r2SCAN+U+rVV10 predicts that KNaCo2Cl6 (C2/c) has an electrons per atom (filled shells, K 3p) of 6.0, a band centre from the valence band top (filled shells, K 3p) of -11.61 eV, an electrons per atom (filled shells, Co 3d) of 7.2, a band centre from the valence band top (filled shells, Co 3d) of -2.88 eV, an electrons per atom (filled shells, Cl 3p) of 5.7 and a band centre from the valence band top (filled shells, Cl 3p) of -1.77 eV. r²SCAN gives LaCo4Ge4 (I4/m) a states at the Fermi level per eV per atom of its element (La 5d) of 0.49, a states at the Fermi level per eV per atom of its element (La 4f) of 0.14, a states at the Fermi level per eV per atom of its element (Co 3d) of 0.65, a states at the Fermi level per eV per atom of its element (Ge 4s) of 0.067 and a states at the Fermi level per eV per atom of its element (Ge 4p) of 0.29. r²SCAN predicts that Ni15GaGe4 (P4/mmm) has a volume of 11.0 Å³ per atom. r2SCAN+rVV10 predicts that monoclinic CsLaGeS4 (P2_1/m) has an electron density of states mass of 1.4 m_e, an effective density of conduction states at 300 K of 4.4e+19 per cm³, a distance to the next conduction band of 0.35 eV, a hole mass of 0.85 m_e, a hole density of states mass of 2.3 m_e and an effective density of valence states at 300 K of 8.8e+19 per cm³.